crystal, symmetry, system, theory, result, experiment
Sr3Al2O6, I4/mmm, biaxially strained by +1.6% in the (001) plane, B3PW91, calculated lowest direct bandgap 4.350 eV, unstrained Sr3Al2O6 (Pa-3): band gap 6.3 eV
AgTaF6, P42/mcm, -, HISS+SOC, calculated lowest direct bandgap 6.315 eV, -
ordered Mg0.75Zn0.25S, Cmmm, -, WC, calculated lowest direct bandgap 1.381 eV, -
SbAlF6, R-3, keeping the IrAlF6 lattice, HSE06 hybrid DFT, calculated lowest direct bandgap 5.596 eV, -
GeSnO3, R-3, on the lattice of CdSnO3, HSE06 hybrid DFT, calculated lowest direct bandgap 2.237 eV, -
ordered Ge0.25Si0.75, P3m1, -, r2SCAN meta-GGA, calculated lowest direct bandgap 1.044 eV, -
NaRb2TlF6, R-3, "-2.25% biaxial strain in the (0001) plane, other dimensions held", DD-r2SCANH, calculated lowest direct bandgap 9.034 eV, -
Au3VSSe3, R3m, on the lattice of Ag3VSSe3, HSE06 hybrid DFT, calculated lowest direct bandgap 1.479 eV, -
Mg4CdZnO6, P-3m1, "-2.4% uniaxial deformation along [0001], cell otherwise fixed", M06-HF, calculated lowest direct bandgap 11.92 eV, -
ordered Al0.6Ga0.4Sb0.4As0.6, Cm, -, HSE06 hybrid DFT, calculated lowest direct bandgap 1.717 eV, -
PbCd4SeTe4, R3m, -, r2SCAN meta-GGA, calculated lowest direct bandgap 0.828 eV, -
CdAlSiN3, P21, biaxially strained by -3% in the (100) plane, HSE06 hybrid DFT, calculated lowest direct bandgap 4.287 eV; strain energy per atom 24.74 meV atom⁻¹; average in-plane stress (tensile positive) -11.74 GPa, -
ordered Mg0.6Zn0.4Se0.4Te0.6, R3m, "under biaxial strain of +3% in the (10-10) plane, other dimensions fixed", r2SCAN meta-GGA, calculated lowest direct bandgap 1.173 eV, -
Al3NAs2, I-4m2, biaxially strained by +4.5% in the (001) plane, evGW0@r2SCAN, calculated lowest direct bandgap 1.850 eV, -
In2Ga3P2As3, Imm2, -, HSEsol, calculated lowest direct bandgap 1.185 eV, -
GaO, Immm, at 8 GPa, DFT-LDA, calculated lowest direct bandgap 2.305 eV, -